Simulation summary

cubic BiPtAs [P2₁3] by DFT-HSE06 => near-Fermi-level density of states (DOS, window half-width ≈ 0.4 eV) 0.148 states/eV per atom
cubic Hf₆ScN₈ [Fm3̄m], neutral interstitial B atom (Bᵢ), 60 atoms per supercell by DFT-r2SCAN (remark: doubtful) => near-Fermi-level density of states (DOS, window half-width ≈ 0.4 eV) 0.172 states/eV per atom